At the r2SCAN on HSE06 geometries level, the C_N–Si_B pair in h-BN (P6₃/mmc) (at the measured lattice, charge +1, spin 1/2, about Cs symmetry, nucleus: N with 3 B at 1.44 to 1.46 Å, 2.57 Å from the atom with the most spin, mean of 2 alike) (remark: in a test radical the isotropic part was over 25% off the all-electron value) shows an isotropic part of the nitrogen-14 hyperfine tensor of 1.45 MHz and a ¹⁴N anisotropic hyperfine constant b (A∥ = a + 2b) of 1.27 MHz.
At the r2SCAN on HSE06 geometries level, the Si_N–Si_N pair in beta-Si₃N₄ (charge +1, spin 1/2, on the N site with 3 Si at a mean 1.73 Å and the N site with 3 Si at a mean 1.73 Å, about C3 symmetry, nucleus: N with 3 Si at 1.72 to 1.74 Å, 3.15 Å from the atom with the most spin, mean of 6 alike) (remark: this charge is never the stable one; in a test radical the isotropic part was over 25% off the all-electron value) shows an isotropic part of the nitrogen-14 hyperfine tensor of 2.19 MHz and a ¹⁴N anisotropic hyperfine constant b (A∥ = a + 2b) of 1.02 MHz.
At the HSE06 hybrid DFT level, the Sn_Ga–Fᵢ pair in hexagonal GaN (charge +1, spin 1/2, about C1 symmetry, nucleus: N with 4 Ga at 1.93 to 1.96 Å, 2.74 Å from the atom with the most spin) shows an isotropic part of the nitrogen-14 hyperfine tensor of 13.9 MHz, a ¹⁴N anisotropic hyperfine constant b (A∥ = a + 2b) of 4.31 MHz, a ¹⁴N NQCC of 0.22 MHz, a ηQ of 0.10, a net unpaired spin inside the atomic Voronoi polyhedron of 0.079 electrons and a s-orbital spin population in the atom's PAW sphere of 0.006 electrons.
According to r2SCAN on HSE06 geometries, the Be_Al–V_Al pair in wurtzite AlN (P6₃mc) (charge -1, spin 3/2, about Cs symmetry, nucleus: N with 3 Al at 1.85 to 1.86 Å, 3.47 Å from the atom with the most spin, mean of 2 alike) (remark: a state with opposed spins is lower; the ground state is unsure; in a test radical the isotropic part was over 25% off the all-electron value) has an isotropic part of the nitrogen-14 hyperfine tensor of 14.4 MHz and a ¹⁴N anisotropic hyperfine constant b (A∥ = a + 2b) of 8.42 MHz.